Calculated properties

Compound & Space group & Theory & Field gradient Vzz (Si) [×10²¹ V/m²] \\
\hline
Pt4GaSi & P4/mmm, no. 123 & DFT (r2SCAN) & -0.16 \\